Computed values

1. a 3-layer stack of α-In2Se3 (fourfold side down) in AbBcA BaAcB AbBcA stacking, sites lettered from the bottom, anions in capitals: optB86b-vdW (remark: not checked against measurements; rough, as the gap is nearly or fully closed; sensitive to the choice of valence shells) interlayer binding energy per unit area per interface 20.47 meV/Å^2
2. a 6-layer stack of WSe2 in AbA BcB CaC BcB CaC BcB stacking, sites lettered from the bottom, anions in capitals: r²SCAN+rVV10 (remark: not checked against measurements) interlayer binding energy per unit area per interface 21.93 meV/Å^2
3. a bilayer of α-In2Se3-type In2Te3 (fourfold side up) on α-In2Se3-type In2Te3 (fourfold side down) sliding from AbBcA BcAaB to AbBcA CaBbC stacking, sites lettered from the bottom, anions in capitals: optB86b-vdW (remark: not checked against measurements; a layer's own planes slip at some shifts, so it may keep its form only by symmetry; sensitive to the choice of valence shells) interlayer binding energy (in AbBcA BcAaB stacking) 22.52 meV/Å²
4. stack of α-In2Se3-type In2S3 (fourfold side down), α-In2Se3-type In2S3 (fourfold side up) and α-In2Se3-type In2S3 (fourfold side down) (bottom to top) in AbBcA BaCcB CaAbC stacking, site letters run upward through the stack, cations lowercase and anions uppercase: optB86b-vdW (remark: not checked against measurements; this method probably binds layers somewhat too strongly) interlayer binding energy per unit area per interface 19.42 meV/Å^2
5. 5-layer WS2 with stacking sequence AbA-BcB-CbC-BaB-AcA, site letters run upward through the stack, cations lowercase and anions uppercase: rev-vdW-DF2 (remark: not checked against measurements; this method probably binds layers somewhat too strongly) interlayer binding energy per unit area per interface 22.63 meV/Å^2
6. a 4-layer stack of BN in Ab Ca Ab Ba stacking, sites lettered from the bottom, anions in capitals: rev-vdW-DF2 (remark: not checked against measurements; this method probably binds layers somewhat too strongly) interlayer binding energy per unit area per interface 21.09 meV/Å^2
7. vdW trilayer of MoSe2 (AbA, bottom), MoSe2 (CaC, middle) and WSe2 (AcA, top), stacking listed bottom to top, anions in uppercase, layers strained to a common in-plane lattice constant: rev-vdW-DF2 (remark: not checked against measurements; sensitive to the choice of valence shells) interlayer binding energy per unit area per interface 22.82 meV/Å^2
8. 3-layer stack of WSi2N4 in AbBcBbA CaAbAaC AbBcBbA stacking, site letters run upward through the stack, cations lowercase and anions uppercase: rev-vdW-DF2 (remark: not checked against measurements; this method probably binds layers somewhat too strongly) interlayer binding energy per unit area per interface 23.54 meV/Å^2